Compound & Symmetry & Theory & Remark & RPA average voltage vs. Li down to 1.5 V [V] \\
\hline
Al2SnO4 & Ama2 & the RPA on a reaction (on r²SCAN's orbitals, with some energies from r²SCAN) & from its rivals & 2.30 \\